Simulation summary

Calculations on MgMoO3 (magnesium molybdenum oxide) [C2/m] with HSE06 with spin-orbit coupling yield an excess of the least direct gap over the band gap by HSE06 with spin-orbit coupling of 0.03 eV and a narrowing of HSE06's band gap by spin-orbit coupling of 0.00 eV. With HSE06 with spin-orbit coupling, we obtain for LiPbBr3 (lithium lead bromide) [Cmcm] an excess of the least direct gap over the band gap by HSE06 with spin-orbit coupling of 0.13 eV and a narrowing of HSE06's band gap by spin-orbit coupling of 0.63 eV. Calculations on NiPdO4 (nickel palladium oxide) [P2/c] with HSE06 with spin-orbit coupling yield an excess of the least direct gap over the band gap by HSE06 with spin-orbit coupling of 0.11 eV and a narrowing of HSE06's band gap by spin-orbit coupling of 0.00 eV.